First-principles data

[r2SCAN] intermetallic SrSc5In3 (P63/mcm, no. 193): elastic shear modulus = 37.7 GPa, Young modulus = 93.0 GPa, negative ratio of transverse to axial strain = 0.23, ρ_calc = 4.87 g/cc, bulk modulus = 57.4 GPa, elastic anisotropy (universal index) = 0.07
[r2SCAN] LaPd2Si3 (lanthanum palladium silicide) (I4/mmm, no. 139): ρ_calc = 6.56 g/cc
[r2SCAN+rVV10] Rb2PuCl5 (rubidium plutonium chloride) (Pnma, no. 62): separation of the two highest valence bands in the VBM spin channel = 0.00 eV, splitting between the highest spin-up and highest spin-down valence states = 2.11 eV
[r2SCAN] La2ScIr3Ge4 (lanthanum scandium iridium germanide) (P-4m2, no. 115): size of the Sc NMR quadrupolar coupling C_Q = 12.3 MHz, highest Sc NQR frequency = 2.64 MHz
[r2SCAN] intermetallic CaCoGa2 (Cmcm, no. 63): mean Bader effective charge Q_B of Ca = 1.36 e, mean Bader effective charge Q_B of Co = -0.73 e, mean Bader effective charge Q_B of Ga = -0.32 e
[r2SCAN] Sc2Hf3Si4 (scandium hafnium silicide) (P21/c, no. 14): ΔH_f = -0.8 eV per atom
[r2SCAN shifted to the HSE06 gap] KMgCl3·6H2O (C2/c, no. 15): long-wavelength index of refraction = 1.49, high-frequency relative permittivity = 2.23, n(589 nm) = 1.51, long-wavelength refractive-index anisotropy = 0.022, optical anisotropy Δn (589 nm) = 0.023, reciprocal dispersive power = 57; vs experimental value: KMgCl3(H2O)6 (carnallite, Pnna): refractive index 1.48 (at 589 nm), size of the birefringence 0.029 (single crystal, at 589 nm)
[r2SCAN] intermetallic HfPd5Zn4 (P4/mmm, no. 123): mean Hf Bader volume = 13.9 Å³, mean Pd Bader volume = 17.6 Å³, mean Zn Bader volume = 11.3 Å³
[r2SCAN shifted to the HSE06 gap+SOC] PbCdIn2Br6 (lead cadmium indium bromide) (P4mm, no. 99): refractive index at 589 nm (E ⊥ c) = 2.26, n_c(589 nm) = 2.31
[r2SCAN] intermetallic Mg2CuAu3 (Cmmm, no. 65): ρλ product along the least favorable axis = 10.9 ×10⁻¹⁶ Ω m²
[HSE06] PuCs2B2O7 (C2/c, no. 15): calculated VBM–CBM gap = 3.0 eV
[r2SCAN+rVV10] C28H22Br4O4 (P-1): calculated VBM–CBM gap = 0.9 eV
[r2SCAN+rVV10] C24H12I4N2 (P-1): per-atom electron population of the occupied I(5p) states = 4.8, centroid of the occupied I 5p PDOS (E_VBM = 0) = -2.08 eV
[r2SCAN] Cu2Al (Cmcm): volume-normalized absorption cross section of a small nanosphere in water (400–700 nm) = 17 μm²/μm³, volume-normalized absorption cross section of a small nanosphere in water (700–1350 nm) = 4.3 μm²/μm³
[r2SCAN] maucherite (Ni11As8): electronic density of states at the Fermi level N(E_F) = 0.48 per eV per atom
[r2SCAN+U] HgIn2NpI6 (mercury indium neptunium iodide) (R3, no. 146): per-atom electron population of the occupied Np(5f) states = 3.9, centroid of the occupied Np 5f PDOS (E_VBM = 0) = -2.21 eV, per-atom electron population of the occupied I(5p) states = 5.2, centroid of the occupied I 5p PDOS (E_VBM = 0) = -2.15 eV
[r2SCAN] Al10Si2O19 (Pm, no. 6): bulk modulus divided by modulus of rigidity = 1.63, longitudinal wave speed c_L = 8.38 km/s, shear sound velocity = 4.87 km/s, average sound speed v_avg = 5.40 km/s, θ_D = 721 K, lower limit of lattice thermal conductivity = 2.0 W m-1 K-1
[r2SCAN+rVV10] Na3BiPu2Te6 (sodium bismuth plutonium telluride) (C2/m, no. 12): d_NN(Bi–Te) = 3.14 Å, d_NN(Pu–Te) = 3.15 Å, d_NN(Na–Te) = 3.21 Å
[r2SCAN] Ti2Te (titanium telluride) (I4/mmm, no. 139): Im ε_inter at ħω = 3 eV = 19, Im ε_inter at ħω = 5 eV = 7.3
[r2SCAN] SrMoNiP2 (strontium molybdenum nickel phosphide) (I-4m2, no. 119): average imaginary part of the interband relative permittivity (800–2500 nm) = 18
[r2SCAN+SOC] C10H10Li2O8S2 (P21/c, no. 14): valence-band spin splitting Δ_v = 0.00 meV, coefficient α of the SOC-induced valence-band spin splitting = 0.00 eV Å, energy separation of the spin-split conduction bands = 0.00 meV, conduction band spin splitting parameter α_c = 0.00 eV Å
[r2SCAN+SOC] K3TlCl4 (potassium thallium chloride) (I4/mmm, no. 139): valence-band spin splitting Δ_v = 0.00 meV, coefficient α of the SOC-induced valence-band spin splitting = 0.00 eV Å, energy separation of the spin-split conduction bands = 0.00 meV, conduction band spin splitting parameter α_c = 0.00 eV Å
[r2SCAN] YMnGe3 (P63/mmc): mean Bader effective charge Q_B of Y = 1.72 e, mean Bader effective charge Q_B of Mn = 0.54 e, mean Bader effective charge Q_B of Ge = -0.75 e
[r2SCAN shifted to the HSE06 gap] FrPbF3 (francium lead fluoride) (R3c, no. 161): absorption threshold for vertical transitions at α = 1 μm⁻¹ = 4.47 eV, calculated absorption onset relative to the band gap = 0.01 eV, absorption threshold for vertical transitions at α = 10 μm⁻¹ = 5.10 eV, α_direct at λ = 589 nm = 0.00 per μm, ideal solar cell efficiency for a 0.5 μm thick absorber with direct absorption only = 0.0 %